WMoSe4, sheet / optB86b-vdW / electron affinity 3.94 eV
ordered Mg0.5Cd0.5Cl2, two-dimensional structure / PBEsol / electron affinity 3.59 eV
Zn2PBr, two-dimensional structure / PBEsol (remark: doubtful) / electron affinity 3.71 eV
BiInSb4Se6Te3, two-dimensional structure, +2.4% biaxial strain in its plane / HSE06@PBE (remark: doubtful) / electron affinity 4.69 eV